First-principles data

| Formula | System | Functional | Remark | Result |
|---|---|---|---|---|
| polar o-ZrO$_2$ with 3.12% of the cations replaced by Co and 1.56% of the O sites left vacant as compensation | zero stress, single Zr$_{31}$CoO$_{63}$ SQS cell, homogeneous polarization switching with polar and spacer layers interchanged | r2SCAN | not checked against measurements | polarization switching barrier 40.0 meV per formula unit; energy difference between the reversed and initial states at fixed dopant positions 20.1 meV per formula unit; switched charge density along c divided by two (P$_s$) 47.7 μC/cm2 |
| wurtzite ZnO with Mg on 16.7% of the cation sites | (0001) film at -3% biaxial strain, one quasi-random Zn40Mg8O48 cell, lowest unconstrained path found for polarization reversal in 48 formula units | HSE06 on r2SCAN+rVV10 geometries | not checked against measurements | polarization switching barrier 61.0 meV per formula unit |
| polar orthorhombic ZrO$_2$ containing Ge on 3.12% of cation sites and uncompensated V_O on 1.56% of O sites | cell relaxed to zero stress, single Zr$_{31}$GeO$_{63}$ SQS, all units switched together via the tetragonal structure | PBEsol | not checked against measurements | polarization switching barrier 34.6 meV per formula unit; energy difference between the reversed and initial states at fixed dopant positions 24.8 meV per formula unit; switched charge density along c divided by two (P$_s$) 48.6 μC/cm2 |
| ZrO$_2$:Si (Pca2₁, Si on 6.25% of cation sites) | (001) film, equibiaxial strain -3%, one SQS realization (Zr$_{30}$Si$_2$O$_{64}$), lowest unconstrained path found for polarization switching in 32 f.u. | HSE06 on r2SCAN+rVV10 geometries | not checked against measurements; the path passes a structure below both polar states | polarization switching barrier 11.9 meV per formula unit |
| wurtzite GaN with Sc on 33.3% of the cation sites | (0001) film at -2% biaxial strain, one quasi-random Ga32Sc16N48 cell, lowest unconstrained path found for polarization reversal in 48 formula units | HSE06 on r2SCAN+rVV10 geometries | not checked against measurements | polarization switching barrier 84.1 meV per formula unit |
| wz-AlN with a cation-site In concentration of 8.33% | (0001) film, equibiaxial strain -2%, one SQS realization (Al$_{44}$In$_4$N$_{48}$), lowest unconstrained path found for polarization switching in 48 f.u. | PBEsol | not checked against measurements | polarization switching barrier 99.1 meV per formula unit |
| polar orthorhombic (Pca21) Hf0.5Zr0.5O2 with Si on 3.12% of the cation sites | stress-free, one quasi-random Zr16Hf15SiO64 cell, uniform polarization reversal with oxygen crossing the cation planes, through Pbcm | LDA | not checked against measurements | polarization switching barrier 153.6 meV per formula unit; energy difference between the reversed and initial states at fixed dopant positions 1.0 meV per formula unit; switched charge density along c divided by two (P$_s$) 71.0 μC/cm2 |
| HfO$_2$ in the polar orthorhombic Pca2_1 structure with Al replacing 6.25% and Y replacing 6.25% of the cations, charge-balanced by vacancies on 3.12% of the O sites | zero stress, single Hf$_{28}$Al$_2$Y$_2$O$_{62}$ SQS cell, homogeneous polarization switching with polar and spacer layers interchanged | HSE06 on r2SCAN+rVV10 geometries | not checked against measurements; the polar phase is strongly distorted | polarization switching barrier 33.4 meV per formula unit |
| HfO$_2$:Sn (Pca2₁, Sn on 6.25% of cation sites) | cell relaxed to zero stress, single Hf$_{30}$Sn$_2$O$_{64}$ SQS, all units switched together via the tetragonal structure | HSE06 on r2SCAN+rVV10 geometries | not checked against measurements | polarization switching barrier 76.7 meV per formula unit |
| (Ca, Zr)-codoped w-GaN with Ca on 16.7% and Zr on 16.7% of cation sites | zero stress, one Ga$_{32}$Ca$_8$Zr$_8$N$_{48}$ SQS supercell, best unconstrained minimum-energy path found for switching 48 f.u. | HSE06 on r2SCAN+rVV10 geometries | not checked against measurements | polarization switching barrier 58.9 meV per formula unit |
| ZrO$_2$:Ti (Pca2₁, Ti on 6.25% of cation sites) | ε = -3% (biaxial), (111) film, Zr$_{30}$Ti$_2$O$_{64}$ SQS supercell, uniform P reversal along the tetragonal-mediated path | HSE06 on r2SCAN+rVV10 geometries | not checked against measurements | polarization switching barrier 13.6 meV per formula unit |
| polar orthorhombic (Pca21) HfO$_2$ | (001) film, +2% biaxial strain, lowest-barrier unconstrained switching path found, 32 f.u. | r2SCAN+rVV10 | not checked against measurements; the path passes a structure below both polar states; its saddle is one of uniform reversal | polarization switching barrier 30.8 meV per formula unit |
| polar o-HfO$_2$ with 6.25% of the cations replaced by Mg and 3.12% of the O sites left vacant as compensation | zero stress, single Hf$_{30}$Mg$_2$O$_{62}$ SQS cell, homogeneous polarization switching with polar and spacer layers interchanged | r2SCAN+rVV10 | not checked against measurements; another path to the same state is lower | polarization switching barrier 117.8 meV per formula unit |
| polar orthorhombic (Pca21) HfO2 with Se on 6.25% of the anion sites | Pbcm-mediated uniform switching, O displaced through the metal planes, Hf$_{32}$O$_{60}$Se$_4$ supercell, no external stress | r2SCAN | not checked against measurements | polarization switching barrier 80.6 meV per formula unit; energy difference between the reversed and initial states at fixed dopant positions 0.1 meV per formula unit; switched charge density along c divided by two (P$_s$) 51.5 μC/cm2 |
| Zr-doped o-HfO$_2$ (Pca2₁) at 75% of the cation sites, with the dopants layered in successive adjacent cation planes perpendicular to b | free of stress, Zr$_{24}$Hf$_8$O$_{64}$ per cell, easiest unconstrained route found for 180° polarization switching in 32 formula units | r2SCAN | not checked against measurements | polarization switching barrier 48.8 meV per formula unit |
| ZrO$_2$ in the polar orthorhombic Pca2_1 structure with La replacing 6.25% and Ge replacing 3.12% of the cations, charge-balanced by vacancies on 1.56% of the O sites | zero stress, one Zr$_{29}$La$_2$GeO$_{63}$ SQS supercell, best unconstrained minimum-energy path found for switching 32 f.u. | r2SCAN+rVV10 | not checked against measurements; its saddle is one of uniform reversal | polarization switching barrier 20.3 meV per formula unit |
| wz-AlN with a cation-site Lu concentration of 33.3% | (0001) film, equibiaxial strain 0%, one SQS realization (Al$_{32}$Lu$_{16}$N$_{48}$), lowest unconstrained path found for polarization switching in 48 f.u. | r2SCAN+rVV10 | not checked against measurements | polarization switching barrier 49.2 meV per formula unit |
| polar orthorhombic (Pca21) HfO2 with Gd on 6.25% of the cation sites and Nb on 6.25% of the cation sites | stress-free, one quasi-random Hf28Gd2Nb2O64 cell, uniform polarization reversal with oxygen crossing the cation planes, through Pbcm | r2SCAN+rVV10 | not checked against measurements | polarization switching barrier 152.8 meV per formula unit; energy difference between the reversed and initial states at fixed dopant positions 1.5 meV per formula unit; switched charge density along c divided by two (P$_s$) 67.5 μC/cm2 |
| polar o-ZrO$_2$ with 6.25% of the cations replaced by Gd and 1.56% of the O sites left vacant as compensation | ε = +1% (biaxial), (001) film, Zr$_{30}$Gd$_2$O$_{63}$ SQS supercell, uniform P reversal along the tetragonal-mediated path | HSE06 on r2SCAN+rVV10 geometries | not checked against measurements | polarization switching barrier 25.3 meV per formula unit |
| polar o-HfO$_2$ with 6.25% of the cations replaced by Al and 1.56% of the O sites left vacant as compensation | ε = -2% (biaxial), (001) film, Hf$_{30}$Al$_2$O$_{63}$ SQS supercell, uniform P reversal along the tetragonal-mediated path | r2SCAN | not checked against measurements | polarization switching barrier 74.6 meV per formula unit; energy difference between the reversed and initial states at fixed dopant positions 39.0 meV per formula unit; switched charge density along c divided by two (P$_s$) 50.4 μC/cm2 |
| polar o-Hf$_{0.5}$Zr$_{0.5}$O$_2$ with 3.12% of the cations replaced by Mg and 1.56% of the O sites left vacant as compensation | (001) film, equibiaxial strain -1%, one SQS realization (Zr$_{16}$Hf$_{15}$MgO$_{63}$), lowest unconstrained path found for polarization switching in 32 f.u. | r2SCAN | not checked against measurements; the path passes a structure below both polar states | polarization switching barrier 32.7 meV per formula unit |
| cation-codoped polar orthorhombic ZrO$_2$ containing Y (12.5% of cation sites) and Ta (12.5% of cation sites) | cell relaxed to zero stress, single Zr$_{24}$Y$_4$Ta$_4$O$_{64}$ SQS, all units switched together via the tetragonal structure | LDA | not checked against measurements | polarization switching barrier 30.4 meV per formula unit; energy difference between the reversed and initial states at fixed dopant positions -1.3 meV per formula unit; switched charge density along c divided by two (P$_s$) 55.3 μC/cm2 |
| wz-GaN with a cation-site Sc concentration of 16.7% | (0001) epitaxial film, biaxial strain of -1%, alloy modelled by one Ga$_{40}$Sc$_8$N$_{48}$ SQS, spatially uniform P reversal passing through hexagonal BN-like layers | r2SCAN | not checked against measurements | polarization switching barrier 498.9 meV per formula unit; energy difference between the reversed and initial states at fixed dopant positions 0.5 meV per formula unit |
| polar orthorhombic (Pca21) ZrO2 with V on 12.5% of the cation sites and compensating vacancies on 3.12% of the cation sites | stress-free, one quasi-random Zr27V4O64 cell, uniform polarization reversal through the tetragonal structure | LDA | not checked against measurements; the tetragonal structure is distorted | polarization switching barrier 76.5 meV per formula unit; energy difference between the reversed and initial states at fixed dopant positions 45.3 meV per formula unit; switched charge density along c divided by two (P$_s$) 44.4 μC/cm2 |
| polar o-Hf$_{0.5}$Zr$_{0.5}$O$_2$ with 12.5% of the cations replaced by Lu and 3.12% of the O sites left vacant as compensation | zero pressure, single Hf$_{14}$Zr$_{14}$Lu$_4$O$_{62}$ SQS realization, uniform (no nucleation or domain walls) switching via Pbcm with through-plane O displacement past the cations | r2SCAN | not checked against measurements | polarization switching barrier 177.6 meV per formula unit; energy difference between the reversed and initial states at fixed dopant positions 15.4 meV per formula unit; switched charge density along c divided by two (P$_s$) 70.9 μC/cm2 |
| Hf$_{0.5}$Zr$_{0.5}$O$_2$:Si (Pca2₁, Si on 6.25% of cation sites) | (111) film, equibiaxial strain -1%, one SQS realization (Hf$_{15}$Zr$_{15}$Si$_2$O$_{64}$), lowest unconstrained path found for polarization switching in 32 f.u. | HSE06 on r2SCAN+rVV10 geometries | not checked against measurements; the path passes a structure below both polar states | polarization switching barrier 4.1 meV per formula unit |
| wurtzite GaN with In on 16.7% of the cation sites | stress-free, one quasi-random Ga40In8N48 cell, uniform polarization reversal through the layered hexagonal structure | HSE06 on r2SCAN+rVV10 geometries | not checked against measurements | polarization switching barrier 461.7 meV per formula unit |
| wz-GaN with a cation-site La concentration of 16.7% | (0001) film, equibiaxial strain +3%, one SQS realization (Ga$_{40}$La$_8$N$_{48}$), lowest unconstrained path found for polarization switching in 48 f.u. | LDA | not checked against measurements | polarization switching barrier 60.1 meV per formula unit |
| wz-AlN with a cation-site La concentration of 8.33% | (0001) film, equibiaxial strain -2%, one SQS realization (Al$_{44}$La$_4$N$_{48}$), lowest unconstrained path found for polarization switching in 48 f.u. | PBEsol | not checked against measurements | polarization switching barrier 53.1 meV per formula unit |
| wz-AlN with a cation-site B concentration of 8.33% | (0001) film, equibiaxial strain -1%, one SQS realization (Al$_{44}$B$_4$N$_{48}$), lowest unconstrained path found for polarization switching in 48 f.u. | r2SCAN+rVV10 | not checked against measurements | polarization switching barrier 89.3 meV per formula unit |
| polar orthorhombic (Pca21) ZrO$_2$ | (111) film, biaxial strain ε = -3%, uniform switching, oxygen passing through the cation planes via the Pbcm structure | PBEsol | not checked against measurements | polarization switching barrier 106.4 meV per formula unit; switched charge density along c divided by two (P$_s$) 63.4 μC/cm2 |
| wz-Al$_{0.67}$Sc$_{0.33}$N with a cation-site Ga concentration of 16.7% | (0001) film, equibiaxial strain +3%, one SQS realization (Al$_{24}$Sc$_{16}$Ga$_8$N$_{48}$), lowest unconstrained path found for polarization switching in 48 f.u. | LDA | not checked against measurements | polarization switching barrier 44.2 meV per formula unit |